compound	symmetry	case	method	remark	result
orthorhombic ErSeI	Pmmn	2D sheet, layer count 2	HISS	not the ground state	magnetic moment per atom 1.00 μB/atom
tetragonal BaSrCa2Sb2O(1 0 0)	I4mm	12.0 Å thin film	DFT (PBEsol)	-	E_surf 0.93 J/m2
tetragonal WPt4Cu3(1 0 0)	I4/mmm	7.8 Å thin film	PET-OMat-S (machine-learned potential)	-	E_surf 1.97 J/m2
trigonal Pt2SSe3	P3m1	V(S)⁰ center, 24-atom cell, μ_i = μ_i(pure element)	rev-vdW-DF2	-	E_form 1.96 eV
KLi2Sb	Pmmn	(010) surface, 14.0 Å film	HSE06 hybrid DFT	-	E_vac − E_VBM 3.31 eV
rhombohedral Sc6ReO12	R-3	-	r2SCAN meta-GGA	-	magnetic moment per atom 0.05 μB/atom
monoclinic SrCa2YSe4	P2/m	Sr(i)⁰ center, 32-atom cell, μ_i = μ_i(pure element)	PET-OMat-S (machine-learned potential)	-	E_form 4.22 eV
tetragonal Mn3Co3Ni4	P4mm	Au(Ni) center (site 4 of 4), 25% Au-doped	PBEsol+DMFT	-	maximum long-time d-shell magnetic moment in the paramagnetic phase 3.539 Bohr magnetons; max. instantaneous d moment 3.700 Bohr magnetons
hexagonal YNi3AlB	P6/mmm	V(Y)⁰ center (next to 6 Al, 12 Ni and 2 Y), 36-site supercell	r2SCAN meta-GGA	-	density of states N(E) averaged over approximately E_F ± 0.4 eV 0.489 states/eV per atom
rhombohedral rubidium chloride	R3m	S(Cl) center (site 2 of 2), 12.5% S-doped	rMGGAC	-	M_tot per cell 1.002 Bohr magnetons
orthorhombic Mn3Ru2CoAs3(0 1 0)	Amm2	22.0 Å thin film	r2SCAN meta-GGA	-	vacuum work function 4.22 eV
Ta8Nb2MoW	I4/mmm	-	vdW-DF	-	calculated bandgap 0.00 eV
trigonal Co3PtNi2(11-20)	P3m1	6.4 Å thin film	HSEsol	-	calculated bandgap 0.00 eV
tetragonal Y2Rh4AlGe3	P-4m2	Au(Rh) center (site 1 of 3), 25% Au-doped	HSE06 hybrid DFT	-	density of states N(E) averaged over approximately E_F ± 0.4 eV 0.480 states/eV per atom
barytocalcite BaCaC2O6(0 1 0)	-	5.2 Å thin film	HISS	-	calculated smallest direct gap 6.396 eV
rhombohedral Mn3Fe4	R3m	Ru(Fe) center (site 1 of 4), 25% Ru-doped	r2SCAN meta-GGA	not the ground state; doubtful	unit-cell edge length a 2.676 Å; c lattice constant 44.64 Å; ⟨d⟩ from the doped site to its 12 NNs 2.649 Å; change in average atomic volume 3.084 %